First-principles data

Crystal  Symmetry  Case  Method  Lowest optical phonon at the zone centre (negative if imaginary) [cm⁻¹]
WMoRu6  P-6m2  -  PET-OMAD-S (machine-learned potential)  92.61
ZnCuO2  R3m, no. 160  -  MACE-MPA-0 (machine-learned potential)  43.66
Co6ZrVGe5  P-6m2  -  PET-OMat-S (machine-learned potential)  -86.97
LiInO  P4/mmm, no. 123  (110) plane strained biaxially by +4.5%  GGA-PBEsol  32.63